Calculated properties

When a neutral Ir vacancy (site 2 of 2) in TaWIr6 in P4/mmm (32-atom cell) is calculated with r²SCAN+SOC, the N(E) within ~0.4 eV of EF is 0.434 states/eV per atom.

We ran HSE06 on a neutral vacant Ni site (Vac_Ni) (site 2 of 2) in tetragonal InCuNi₂ in I-4m2 (periodic cell with 32 atoms) and found that its N(E) within ~0.4 eV of EF is 0.375 states/eV per atom.